Simulation summary

At the r2SCAN level, the (100) facet of C15b Laves phase CaMgNi₄ (outermost layer Ca, subsurface 2 Ni) shows a work function φ of 2.36 eV.

At the r2SCAN level, the (001) facet of Pd₅GaP (space group #123) (outermost layer PdGa, subsurface 2 Pd) shows a work function φ of 4.44 eV.

At the r2SCAN level, the (101) facet of La₂Au (space group #62) (outermost layer La, subsurface La) shows a work function φ of 2.74 eV.

At the r2SCAN level, the (011) facet of MgZr₃PdPt₂In₂ (space group #38) (outermost layer half a layer of In, subsurface ZrPdIn) shows a work function φ of 4.22 eV.

At the r2SCAN+rVV10 level, the (100) facet of Y₅Sb₄S (space group #87) (outermost layer YS, subsurface YSb) shows a work function φ of 2.78 eV.

According to r2SCAN, the (10-10) surface of NdMgPt (space group P-62m) (ending in Nd over Pt) has a work function φ of 2.87 eV.

At the r2SCAN level, the (101) facet of tetragonal Ruddlesden–Popper La4310 (outermost layer NiO, subsurface O, NiO, O and La) shows a work function φ of 4.39 eV.

According to r2SCAN, the (112̄1) facet of LaRh₃Si₂ (space group #191) (outermost layer half a layer of Rh, subsurface LaRh₂Si₂) has a work function φ of 4.09 eV.

According to r2SCAN, the (0001) surface of SrHgSn (space group P63mc) (ending in half a plane of Sr over Sn) has a work function φ of 2.39 eV.

According to r2SCAN, the (001) surface of brezinaite (Cr3S4) (space group C2/m) (ending in S over Cr) has a work function φ of 5.45 eV.

At the r2SCAN+rVV10 level, the (101̄1) facet of Sb₄Te₃ (space group #166) (outermost layer Te, subsurface Sb) shows a work function φ of 4.66 eV.

At the r2SCAN level, the (101̄0) facet of CaZnSi (space group #194) (outermost layer half a layer of Ca, subsurface ZnSi) shows a work function φ of 2.13 eV.

At the r2SCAN level, the (100) surface of Co8Ge (space group I4/mmm) (ending in half a plane of Co2Ge over Co) shows a work function φ of 4.67 eV.

At the r2SCAN level, the (001) facet of Y₃Ag₂Au (space group #123) (outermost layer Y, subsurface Au) shows a work function φ of 3.37 eV.

At the r2SCAN level, the (101̄1) facet of DyPtP (space group #187) (outermost layer Pt, subsurface Dy) shows a work function φ of 3.80 eV.

At the r2SCAN level, the (131) facet of LaCoGe₂ (space group #63) (outermost layer Co, subsurface Ge) shows a work function φ of 3.68 eV.

At the r2SCAN level, the (101) surface of CaGa4 (space group I4/mmm) (ending in Ga over Ga and Ga) shows a work function φ of 4.48 eV.

According to r2SCAN, the (100) facet of Hf₂Pd₂InSb (space group #122) (outermost layer half a layer of Pd, subsurface Hf₂InSb) has a work function φ of 3.79 eV.

At the r2SCAN level, the (010) facet of YMoB₄ (space group #55) (outermost layer B, subsurface B and Y) shows a work function φ of 4.29 eV.

At the r2SCAN level, the (100) surface of Sc2Pt (space group Pnma) (ending in Sc over Sc and Pt) shows a work function φ of 2.96 eV.

According to r2SCAN, the (001) facet of ZrNiP₂ (space group #129) (outermost layer half a layer of P, subsurface Zr) has a work function φ of 5.08 eV.

According to r2SCAN, the (112̄1) facet of Y₃PdPt₂In₃ (space group #189) (outermost layer PdIn, subsurface Y) has a work function φ of 4.03 eV.

At the r2SCAN level, the (102) surface of tetragonal Ba2YCu3O6 (space group P4/mmm) (ending in O over CuO (out of CuO2) and Ba) shows a work function φ of 3.94 eV.

According to r2SCAN, the (101̄1) facet of HfZr₃Ru₄ (space group #166) (outermost layer Ru, subsurface Zr, Ru and Hf) has a work function φ of 3.51 eV.